1. monoclinic Nb2Mo7W5 in Pm: optB88-vdW (remark: doubtful: it includes the strain energy of another functional's geometry) E_mix (ref. NbMo6 and NbW6, both R-3m) -5.849 meV per atom
2. tetragonal Mg5AgIn4 in P4/mmm, (110) face, 9.2 Å slab: r2SCAN D(E) averaged from about 0.2 eV below to about 0.2 eV above EF 0.398 states/eV per atom